Compound	Symmetry	System	Theory	Result	measured
Sr2Ga3	Cmcm	-	r2SCAN meta-GGA	length of lattice vector a 4.784 angstrom; unit-cell edge length b 26.98 angstrom; lattice constant c 4.320 angstrom	-
Zn2SnSiP4	#82	-	r2SCAN meta-GGA	length of lattice vector a 5.514 angstrom; lattice constant c 10.89 angstrom	-
Ir2Ni8Zn	#12	-	r2SCAN meta-GGA	length of lattice vector a 12.74 angstrom; unit-cell edge length b 3.597 angstrom; lattice constant c 5.683 angstrom; theoretical density 12.22 g/cm³; average nearest-neighbor distance 2.475 angstrom; β (conventional cell) 106.4 degrees	-
YNi4Ge	Cmmm	-	r2SCAN meta-GGA	length of lattice vector a 5.006 angstrom; unit-cell edge length b 8.295 angstrom; lattice constant c 3.970 angstrom; theoretical density 7.983 g/cm³; average nearest-neighbor distance 2.476 angstrom; average nearest-neighbor distance around Ge (CN = 8) 2.417 angstrom	-
YSc2N3	#164	-	r2SCAN meta-GGA	length of lattice vector a 3.283 angstrom; lattice constant c 8.041 angstrom	-
Hf2WTiC4	#160	carbon-site oxygen (O_C) (next to 3 Hf and 3 W), 1 out of 16	r2SCAN meta-GGA	length of lattice vector a 3.185 angstrom; lattice constant c 31.01 angstrom; average distance from the impurity site to the 6 nearest atoms 2.370 angstrom; volume change per atom 0.380 %	-
TiCu3	#194	-	r2SCAN meta-GGA	length of lattice vector a 5.314 angstrom; lattice constant c 4.183 angstrom; theoretical density 7.743 g/cm³; average nearest-neighbor distance 2.581 angstrom; minimum interatomic distance 2.567 angstrom	-
Mo5Ag2	#139	-	r2SCAN meta-GGA	length of lattice vector a 3.150 angstrom; lattice constant c 22.89 angstrom	-
Ac2O3	#164	-	HSE06 hybrid DFT	length of lattice vector a 4.077 angstrom; lattice constant c 6.320 angstrom	a = 4.08, c = 6.3 Å (hexagonal)
Mn2TiSe4	#1	-	r2SCAN meta-GGA	length of lattice vector a 3.700 angstrom; unit-cell edge length b 6.588 angstrom; lattice constant c 7.139 angstrom	-
ZrMn2P2	I4/mmm	-	GGA-PBEsol	length of lattice vector a 3.796 angstrom; lattice constant c 8.999 angstrom; theoretical density 6.737 g/cm³; average nearest-neighbor distance 2.336 angstrom; minimum interatomic distance 2.189 angstrom	-
Zr2Zn2GaAl	-	film with its surfaces parallel to the (11-20) planes, approximately 8 Å thick	GGA-PBEsol	length of lattice vector a 6.408 angstrom; unit-cell edge length b 7.392 angstrom; average nearest-neighbor distance 2.626 angstrom; distance between the outermost atomic planes 6.745 angstrom	-
Ti8C5	#166	-	r2SCAN meta-GGA	length of lattice vector a 6.121 angstrom; lattice constant c 14.85 angstrom	a = 6.115, c = 14.9 Å (trigonal ordered)
α-cristobalite SiO2	#92	silicon-site niobium (Nb_Si), doped with 25% niobium	HSE06 hybrid DFT	length of lattice vector a 5.266 angstrom; lattice constant c 7.992 angstrom; average distance from the impurity site to the 4 nearest atoms 1.896 angstrom; volume change per atom 20.95 %	-
VCr4Al	#216	chromium-site manganese (Mn_Cr), 1 out of 16	r2SCAN meta-GGA	length of lattice vector a 6.666 angstrom; average distance from the impurity site to the 6 nearest atoms 2.352 angstrom; volume change per atom -0.413 %	-
MgAcReO6	P312	-	r2SCAN meta-GGA	length of lattice vector a 5.238 angstrom; lattice constant c 5.277 angstrom	-
Ce2Fe12P7	#174	phosphorus-site selenium (Se_P) (site 1 of 3), 1 out of 14	GGA-PBEsol	length of lattice vector a 8.949 angstrom; lattice constant c 3.593 angstrom; average distance from the impurity site to the 3 nearest atoms 2.159 angstrom; volume change per atom 1.185 %	-
SrAg2Si2	#139	silver-site copper (Cu_Ag), doped with 25% copper	r2SCAN meta-GGA	length of lattice vector a 4.344 angstrom; lattice constant c 10.32 angstrom; average distance from the impurity site to the 4 nearest atoms 2.501 angstrom; volume change per atom -3.554 %	-
Sn7Ge7Si2	#156	-	r2SCAN meta-GGA	length of lattice vector a 4.267 angstrom; lattice constant c 28.02 angstrom	-
InAl4PAs4	Imm2	-	r2SCAN meta-GGA	length of lattice vector a 4.043 angstrom; unit-cell edge length b 4.043 angstrom; lattice constant c 28.62 angstrom	-
CoIn2	#140	-	GGA-PBEsol	length of lattice vector a 6.230 angstrom; lattice constant c 5.645 angstrom; theoretical density 8.747 g/cm³; average nearest-neighbor distance 2.649 angstrom; minimum interatomic distance 2.649 angstrom	CoIn2 (CuMg2 type, Fddd): density 8.68 g/cm³
NiCu2Al2	#160	-	r2SCAN meta-GGA	length of lattice vector a 2.682 angstrom; lattice constant c 30.27 angstrom	-
Y2Ga2Se	#166	selenium-site iodine (I_Se), 1 out of 7	r2SCAN meta-GGA	length of lattice vector a 4.120 angstrom; lattice constant c 23.13 angstrom; average distance from the impurity site to the 6 nearest atoms 3.125 angstrom; volume change per atom 1.618 %	-
Na2CdBr4	#65	sodium-site rubidium (Rb_Na), 1 out of 8	r2SCAN meta-GGA	length of lattice vector a 8.708 angstrom; unit-cell edge length b 12.07 angstrom; lattice constant c 4.139 angstrom; average distance from the impurity site to the 6 nearest atoms 3.249 angstrom; volume change per atom 5.845 %	-
Ti4TaRu3Cu2	#8	-	r2SCAN meta-GGA	length of lattice vector a 7.552 angstrom; unit-cell edge length b 4.360 angstrom; lattice constant c 9.236 angstrom	-
SrAgP	#194	phosphorus-site antimony (Sb_P), 1 out of 8	r2SCAN meta-GGA	length of lattice vector a 4.455 angstrom; lattice constant c 8.376 angstrom; average distance from the impurity site to the 3 nearest atoms 2.724 angstrom; volume change per atom 2.921 %	-
SrBiO2Br	#11	-	HSE06 hybrid DFT	length of lattice vector a 7.135 angstrom; unit-cell edge length b 4.260 angstrom; lattice constant c 7.919 angstrom; theoretical density 5.826 g/cm³; average nearest-neighbor distance 2.380 angstrom; β (conventional cell) 104.6 degrees	-
ZnWN2	#186	tungsten-site bismuth (Bi_W), 1 out of 8	r2SCAN meta-GGA	length of lattice vector a 2.982 angstrom; lattice constant c 11.47 angstrom; average distance from the impurity site to the 6 nearest atoms 2.306 angstrom; volume change per atom 4.017 %	-
FrTlCl3	Fm-3m	-	r2SCAN meta-GGA	length of lattice vector a 11.21 angstrom	-
Ta3Nb2Mo2P7	#156	-	r2SCAN meta-GGA	length of lattice vector a 3.297 angstrom; lattice constant c 22.96 angstrom	-
epsilon-TiO	-	titanium-site sodium (Na_Ti) (6-fold site), 1 out of 18	r2SCAN meta-GGA	length of lattice vector a 5.001 angstrom; lattice constant c 2.863 angstrom; average distance from the impurity site to the 6 nearest atoms 2.175 angstrom; volume change per atom 0.764 %	-
TiIr8	I4/mmm	-	r2SCAN meta-GGA	length of lattice vector a 8.173 angstrom; lattice constant c 3.866 angstrom; theoretical density 20.39 g/cm³; average nearest-neighbor distance 2.704 angstrom; minimum interatomic distance 2.704 angstrom	-